Compound & Space group & Case & Theory & Result \\
\hline
monoclinic Sn$_{2}$Ge$_{3}$Si$_{7}$ & Cm & - & SevenNet-l3i5 (machine-learned potential) & G$_{H}$ 32.70 GPa; isotropic Young's modulus in the Voigt–Reuss–Hill (VRH) scheme 83.76 GPa \\
trigonal InGa$_{3}$Se$_{3}$S & P3m1 & - & PBE+D3(BJ) & a-axis length 3.800 Å; c lattice constant 16.02 Å \\
trigonal PtNi$_{2}$Si$_{6}$ & P-3m1 & (11-20) slab, slab thickness = 5.9 Å & PBEsol & WF 4.9 eV \\
In2GaAsP2 & Cc & - & r2SCAN0 & theoretical energy band gap 2.2 eV \\
cobalt monosilicide (CoSi) & - & slab cut parallel to the (110) plane, ca. 10 Å thick, outermost cobalt exchanged for nickel & LDA & density of electronic states g(E) within roughly 0.2 eV on either side of the Fermi level 0.779 states/eV per atom; near-E$_{F}$ spin polarization -9.31 %; largest on-site spin moment 0.126 μ_B \\
hexagonal lanthanum trichloride & - & (0001) slab, slab thickness = 10.8 Å & PBEsol & ionization energy 6.9 eV \\
C11b moly disilicide & - & - & LDA & density of electronic states g(E) within roughly 0.2 eV on either side of the Fermi level 0.085 states/eV per atom \\
orthorhombic CuAl$_{4}$ & Immm & (001) slab, slab thickness = 14.0 Å & PBEsol & surface energy per unit area 1.1 J/m^2 \\